Simulation summary

Crystal; Space group; System; Functional; Remark; Result
spinel Mg2VO4; -; Cr_Mg, 1-in-16 replacement; DFT (PBEsol); -; "density of states within about 0.4 eV of the Fermi level 0.357 states/eV per atom; spin polarisation near the Fermi level 99.16 %; net spin moment of the cell 12 μB; largest spin moment on one atom 2.669 μB"
orthorhombic MgPt7Ge2Bi2; Fmmm; Al_Ge, 1-in-4 replacement; DFT (PBEsol); -; density of states within about 0.4 eV of the Fermi level 0.554 states/eV per atom
Nb2Ni; C2/m; -; optPBE-vdW; -; density of states within about 0.4 eV of the Fermi level 0.901 states/eV per atom
monoclinic ordered Ge3.5Si1.5C3; Cm; P_C (site 1 of 6), 16.7% P doping; DFT-LDA; -; density of states within about 0.4 eV of the Fermi level 0.176 states/eV per atom
monoclinic Mo-Al compound MoAl4; Cm; Mg_Mo (10-fold site), 1-in-6 replacement; r2SCAN+SOC; -; density of states within about 0.4 eV of the Fermi level 0.282 states/eV per atom
MgFe2; Fd-3m; neutral Fe-on-Mg antisite, 24-atom cell; HSE06 hybrid DFT; -; "density of states within about 0.4 eV of the Fermi level 0.473 states/eV per atom; spin polarisation near the Fermi level -41.12 %; net spin moment of the cell 46.96 μB; largest spin moment on one atom 3.329 μB"
tetragonal LaRuGeSi2; I4mm; Sr_La, 1-in-9 replacement; HSE06 hybrid DFT; -; density of states within about 0.4 eV of the Fermi level 0.302 states/eV per atom
hexagonal zirconium rhodium germanide (ZrRh6Ge4); P-6m2; V_Rh^{×} (5-fold site), 33-atom supercell; TPSS; -; density of states within about 0.4 eV of the Fermi level 0.463 states/eV per atom
orthorhombic Ti-W-Pt-Al compound TiWPt2Al4; Pmm2; Pt_Al^{×} (site 4 of 4), 32-atom supercell; DFT (PBEsol); -; density of states within about 0.4 eV of the Fermi level 0.633 states/eV per atom
monoclinic Ca-Pd-In compound CaPd6In6; C2/m; V_Pd^{×} (site 1 of 2), 26-atom supercell; WC; -; density of states within about 0.4 eV of the Fermi level 0.465 states/eV per atom
YbCo2; Fd-3m; -; PBEsol+SOC; 4f moments left out; "density of states within about 0.4 eV of the Fermi level 1.280 states/eV per atom; largest spin moment on one atom 0.953 μB; largest orbital moment on one atom, in size 0.083 μB"
rhombohedral hafnium titanium nitride (Hf2Ti5N7); R-3m; -; DFT-LDA; -; density of states within about 0.4 eV of the Fermi level 0.396 states/eV per atom
tetragonal Ta-Mn-Ir compound TaMnIr2; P4/mmm; Ta_Mn^{×}, 32-atom supercell; DFT (PBEsol); -; "density of states within about 0.4 eV of the Fermi level 0.720 states/eV per atom; spin polarisation near the Fermi level -21.36 %; net spin moment of the cell 11.15 μB; largest spin moment on one atom 2.076 μB"
NbMoN2; P63/mmc; -; DFT-LDA; -; density of states within about 0.4 eV of the Fermi level 0.296 states/eV per atom
tetragonal Pd-Au-In compound Pd15AuIn4; P4/mmm; Au_In^{×} (site 2 of 2), 40-atom supercell; r2SCAN+rVV10; -; density of states within about 0.4 eV of the Fermi level 0.811 states/eV per atom
triclinic lanthanum cobalt nickel oxide (La2CoNiO5); P-1; -; DFT (PBEsol); -; "density of states within about 0.4 eV of the Fermi level 0.432 states/eV per atom; spin polarisation near the Fermi level -55.01 %; largest spin moment on one atom 1.317 μB"
orthorhombic Ce-Y-Cd compound Ce2YCd9; Immm; -; PBEsol+SOC; -; "density of states within about 0.4 eV of the Fermi level 1.499 states/eV per atom; largest spin moment on one atom 0.751 μB; largest orbital moment on one atom, in size 0.769 μB"
monoclinic zirconium niobium titanium silicide (ZrNbTi6Si8); P2/m; -; DFT (PBEsol); -; density of states within about 0.4 eV of the Fermi level 0.598 states/eV per atom
BaCa2Au2; I4/mmm; Ga substituting for Au, 1 in 10; DFT (PBEsol); -; density of states within about 0.4 eV of the Fermi level 0.817 states/eV per atom
Zr4GaPN2; P-6m2; neutral P vacancy, 32-atom cell; r2SCAN-L; -; density of states within about 0.4 eV of the Fermi level 0.367 states/eV per atom
rhombohedral lanthanum copper oxide (LaCuO3); R-3c; Re_Cu, 1-in-8 replacement; r2SCAN+SOC; -; density of states within about 0.4 eV of the Fermi level 0.196 states/eV per atom
trigonal Hf4PtSe6Te4; P3m1; P_Te (site 4 of 4), 8.33% P doping; rVV10; -; density of states within about 0.4 eV of the Fermi level 0.234 states/eV per atom
cubic Ta-Pd-Cu compound TaPdCu4; F-43m; V_Pd^{×}, 24-atom supercell; DFT (PBEsol); -; density of states within about 0.4 eV of the Fermi level 0.497 states/eV per atom
tetragonal U-Ru-Sn compound U2Ru2Sn; P4/mbm; Pb_Sn, 1-in-6 replacement; LDA+SOC; -; density of states within about 0.4 eV of the Fermi level 1.844 states/eV per atom
monoclinic rhodium palladium germanide (RhPd3Ge4); Pm; Rh_Ge^{×} (site 1 of 4), 32-atom supercell; DFT (PBEsol); -; density of states within about 0.4 eV of the Fermi level 0.427 states/eV per atom
triclinic ordered InAs0.25Sb0.75; P-1; -; HSE06 hybrid DFT; -; density of states within about 0.4 eV of the Fermi level 0.473 states/eV per atom
cubic Y-Pt-Ga compound Y6Pt13Ga4; Im-3m; Ni_Pt (next to 6 Y), 1-in-26 replacement; r2SCAN+rVV10; -; density of states within about 0.4 eV of the Fermi level 0.363 states/eV per atom
hexagonal La-Pt-Al compound LaPt3Al2; P6/mmm; -; TM; -; density of states within about 0.4 eV of the Fermi level 0.398 states/eV per atom
triclinic Hf4S3Se3Te2; P1; Se_S^{×} (site 1 of 3), 24-atom supercell; v2-sregTM; -; density of states within about 0.4 eV of the Fermi level 0.164 states/eV per atom
L12 PdCu3; Pm-3m; -; HSE06 hybrid DFT; -; density of states within about 0.4 eV of the Fermi level 0.243 states/eV per atom
monoclinic Ca-Cu compound Ca4Cu; Cc; Li_Cu, 1-in-6 replacement; r2SCAN meta-GGA; -; density of states within about 0.4 eV of the Fermi level 0.891 states/eV per atom
Mg3Y3AgZn2; P31m; -; WC; -; density of states within about 0.4 eV of the Fermi level 0.866 states/eV per atom